{"formula": "PdNiZnF6", "sg": "No. 163", "xc": "HSE06 hybrid DFT", "theoretical band gap Eg [eV]": 3.69}